Simulation summary

According to r2SCAN+rVV10 with HSE06 band edges, a hydrogen interstitial (Hᵢ) in hexagonal ZnTe (space group P6₃mc) (at the allowed chemical potentials that minimize its formation energy) has a formation energy in the +1 charge state with the Fermi level at the valence band maximum of 1.38 eV, a formation energy in the -1 charge state with the Fermi level at the valence band maximum of 3.15 eV, a formation energy in the -2 charge state with the Fermi level at the valence band maximum of 6.43 eV and a formation energy in the -3 charge state with the Fermi level at the valence band maximum of 8.58 eV.
At the r2SCAN+U+rVV10 level, MnIn₂Cl₂F₂ (space group C2/m) shows a layer thickness z_max − z_min from atomic coordinates of 3.66 angstrom, a layer strain upon isolation from the bulk of 0.0 %, a stacking period per layer in the parent crystal of 6.67 angstrom and a shortest interlayer contact of 3.56 angstrom.
At the r2SCAN+rVV10 with HSE06 band edges level, lanthanum substituting for barium (La(Ba)) in Ba₂GeSb₄S₁₀ (space group P4₂/mbc) (at the allowed chemical potentials that minimize its formation energy) (remark: further charges may be stable) shows a formation energy in the +1 charge state with the Fermi level at the valence band maximum of -0.67 eV and a formation energy in the -1 charge state with the Fermi level at the valence band maximum of 2.15 eV.
At the r2SCAN+rVV10 level, the LuPS₄(010) surface (space group P2₁/c) (terminated by a half-occupied layer of S, with a half-occupied layer of S, Lu, PS, 2 S, PS, Lu, 2 S, 2 S and Lu beneath, from the bulk band edges) shows an E_vac − E_CBM of 4.39 eV.
At the DFT-r2SCAN level, the ordered W₀.₂₅Mo₀.₇₅(100) surface (space group Fm-3m) (terminated by a half-occupied layer of Mo, with WMo beneath) shows an average surface stress (f_xx + f_yy)/2 (positive in tension) of 2.5 N/m.
According to DFT-r2SCAN, the (10-12) surface of LaYAg2Sn2 (space group P3m1) (ending in Sn over LaYAg) has a vacuum work function of 3.94 eV.
At the DFT-r2SCAN level, the LaCoAsN(001) surface (space group P4/nmm) (As-terminated, with 2 Co beneath and, on the other side, La-terminated, with N beneath) shows a surface energy averaged over both terminations of 0.97 J/m² and a directionally averaged mean tensile surface stress f of 2.0 N/m.
According to r2SCAN+rVV10, TlSbO₂ (space group C2/c) has an atomic volume of 19.9 Å3/atom.
According to r2SCAN+rVV10, the (110) surface of Ag2RuO2F4 (space group C2/m) (ending in F over Ag, from the bulk band edges) has an ionization potential of 6.60 eV.
According to DD-RSH-CAM, Al on Zr's site in ZrSiO4 (space group I41/amd) (remark: further charges may be stable) has a transition level ε(1+/1-) measured from the VBM of 2.08 eV and a transition level ε(1+/1-) measured down from the CBM of 5.93 eV.
At the r2SCAN+U level, the spinel MnRh₂O₄(100) surface (terminated by a half-occupied layer of Mn, with 2 O beneath) shows a sphere-integrated magnetic moment of the topmost manganese atoms of 4.16 μB.
At the r2SCAN with HSE06 band edges level, N on O's site in calcium ferrite-type MgAl2O4 (space group Pnma) (site 4c at 0.3 0.25 0.83) shows a number of unpaired electrons in the +1 charge state of 2, a number of unpaired electrons in the 0 charge state of 1 and a number of unpaired electrons in the -1 charge state of 0.00.
At the r2SCAN with HSE06 band edges level, interstitial H in Sr2YTaO6 (space group P21/c) shows a transition level ε(1+/1-) measured from the VBM of 4.17 eV and a transition level ε(1+/1-) measured down from the CBM of 1.30 eV.
At the DFT-r2SCAN level, the ThCr₂Ge₂(101) surface (space group I4/mmm) (Ge-terminated, with Cr beneath) shows a perpendicular relaxation of the outermost germanium atoms away from the slab's central plane of -0.03 angstrom.
According to DFT-HSE06, the ordered Mg₀.₈Cd₀.₂Te(10-10) surface (space group P3m1) (Mg₅Te₅-terminated, with Mg₃Cd₂Te₅ beneath, from the bulk band edges) has an E_vac − E_CBM of 3.54 eV.
According to r2SCAN with HSE06 band edges, the magnesium vacancy (V(Mg)) in kotoite (Mg₃(BO₃)₂) (2a site, fractional coordinates 0, 0, 0, growth limit where the defect forms most readily) has a formation energy in the +2 charge state with the Fermi level at the valence band maximum of 3.08 eV, a formation energy in the -1 charge state with the Fermi level at the valence band maximum of 4.91 eV and a formation energy in the -2 charge state with the Fermi level at the valence band maximum of 7.83 eV.
At the DFT-HSE06 level, yttrium substituting for hafnium neighboring lanthanum substituting for hafnium (Y(Hf)–La(Hf)) in baddeleyite-type HfO₂ (remark: the host may rearrange around La_Hf–Y_Hf(+1); a lower state of La_Hf–Y_Hf(+1) may be missing; the host may rearrange around La_Hf–Y_Hf(0)) shows a transition level ε(1+/0) measured from the VBM of 0.59 eV and a transition level ε(1+/0) measured down from the CBM of 5.10 eV.
At the r2SCAN+rVV10 level, a randomly mixed alloy of MoₓW₁₋ₓSe₂ (x = 0.639) (space group P6₃/mmc) shows a ΔH_f of -0.70 eV per atom.
According to DFT-HSE06, the HgGa₄As₄Se(11-20) surface (space group R3m) (HgGa₄As₄Se-terminated, with HgGa₄As₄Se beneath, from the bulk band edges) has an ionization potential of 5.34 eV.
At the r2SCAN+rVV10 with HSE06 band edges level, aluminum substituting for tin (Al(Sn)) in MgSnAsP (space group I2₁2₁2₁) (at the allowed chemical potentials that minimize its formation energy) shows a defect formation energy with E_F halfway between the VBM and CBM of 0.67 eV.
According to r2SCAN+rVV10 with HSE06 band edges, the silicon vacancy (V(Si)) in Ag₂SiTe₃ (space group Cc) has a number of unpaired electrons in the 0 charge state of 0.00, a number of unpaired electrons in the -1 charge state of 1 and a number of unpaired electrons in the -2 charge state of 0.00.
At the DFT-r2SCAN level, the Lu₅Ru₂O₁₂(11-1) surface (space group C2/m) (Lu-terminated, with 2 O beneath) shows a γ_surf of 1.32 J/m².
At the DFT-HSE06 level, the CsPb(CO₃)F(0001) surface (space group P-6m2) (CsF-terminated, with PbCO₃ beneath, from the bulk band edges) shows an ionization potential of 4.06 eV.
According to DFT-r2SCAN, the P_Y + Y_P antisite pair in YP₅ (space group P2₁/m) (charge: 0) (remark: ends as another defect, in which an exchanged atom lies far from the site that it was given) has a formation energy of a close antisite pair of 2.85 eV.